Task: estimate the vdW-DF-cx result for Sn5Se6 (R-3m).
Answer: formation energy -0.49 eV/atom

Q: What does DFT-PBEsol give for AgInSiSe4 (I-4)?
A: The formation energy is -0.40 eV/atom.

Q: What does DFT (r2SCAN) give for Y3ScGeBiS2 (Pm)?
A: The formation energy is -1.60 eV/atom.

Task: estimate the WC result for ScSeO (P-1) (remark: doubtful: it includes the strain energy of another functional's geometry).
Answer: formation energy -2.33 eV/atom